First-principles data

Within HSE06, Zn3Al (P-6m2) (remark: doubtful) is found to have an average Fermi velocity of 11.21 10⁵ m/s.

Pd (palladium) (R-3m) was studied in PBEsol (remark: doubtful), where its average Fermi velocity equals 2.339 10⁵ m/s.

ZrMo (P4/nmm) was studied in vdW-DF-cx (remark: doubtful), where its average Fermi velocity equals 3.876 10⁵ m/s.

Within PBEsol, Sn2CuIn (P4/mmm) (remark: doubtful) is found to have an average Fermi velocity of 10.71 10⁵ m/s.

Within PBEsol, B2 AlPt (Pm-3m) (remark: doubtful) is found to have an average Fermi velocity of 9.174 10⁵ m/s.

Zn3Cd (Pm-3m) was studied in r²SCAN+rVV10+SOC (remark: doubtful), where its average Fermi velocity equals 13.37 10⁵ m/s.

CaCd2In (Fm-3m) (in the unit cell of CaAg2In) was studied in LDA (remark: doubtful), where its average Fermi velocity equals 10.79 10⁵ m/s.

Sc2TeS (R3m) (ε_biax = +2% in the (11-20) plane, all other strains zero) was studied in vdW-DF, where its average Fermi velocity equals 2.337 10⁵ m/s, its strain energy E_s equals 9.548 meV/atom and its mean in-plane normal stress in the tension-positive convention equals 3.270 GPa.

Within r²SCAN+SOC, Y2PdAg (P4/mmm) (+2% biaxial strain parallel to (110)) (remark: doubtful) is found to have an average Fermi velocity of 5.136 10⁵ m/s and a strain energy E_s of 6.043 meV/atom.

Within HSE06, SnAs (tin arsenide) (P6_3/mmc) (remark: doubtful) is found to have an average Fermi velocity of 12.79 10⁵ m/s.

Within HSE06, AlSbAs2 (Cm) (remark: doubtful) is found to have an average Fermi velocity of 11.73 10⁵ m/s.

ZrAl2 (zirconium dialuminide) (P6/mmm) was studied in r2SCAN (remark: doubtful), where its average Fermi velocity equals 6.856 10⁵ m/s.

Ca3Sn (Pm-3m) was studied in r²SCAN-L (remark: doubtful), where its average Fermi velocity equals 1.521 10⁵ m/s.

Within BEEF-vdW, SnCu (R-3m) (remark: doubtful) is found to have an average Fermi velocity of 11.90 10⁵ m/s.

Within HSE06, AlGa (P-6m2) (remark: doubtful) is found to have an average Fermi velocity of 18.28 10⁵ m/s.

Within LDA, Mg2PdAg (P4/mmm) (remark: doubtful) is found to have an average Fermi velocity of 9.140 10⁵ m/s.

Within HSE12+SOC, TiSi (titanium monosilicide) (P4/mmm) (in the unit cell of TiAl) (remark: doubtful) is found to have an average Fermi velocity of 4.989 10⁵ m/s.

Hf2CuIr (Fm-3m) was studied in LDA (remark: doubtful), where its average Fermi velocity equals 3.983 10⁵ m/s.

Within HSEsol, SrYAg2 (P4/mmm) is found to have an average Fermi velocity of 5.464 10⁵ m/s.

InSn3 (I4/mmm) was studied in rev-vdW-DF2, where its average Fermi velocity equals 11.71 10⁵ m/s.

CaYGaSi (Amm2) was studied in LDA (remark: doubtful), where its average Fermi velocity equals 2.743 10⁵ m/s.

ZnSi (P21/m) was studied in r²SCAN-L (remark: doubtful), where its average Fermi velocity equals 7.390 10⁵ m/s.

Within r2SCAN, ZrPd (P4/nmm) (in the unit cell of TaPd) (remark: doubtful) is found to have an average Fermi velocity of 3.666 10⁵ m/s.

Within N12, CaAuB (P-6m2) (remark: doubtful) is found to have an average Fermi velocity of 5.850 10⁵ m/s and a ρ_0λ along c of 13.56 10⁻¹⁶ Ω m².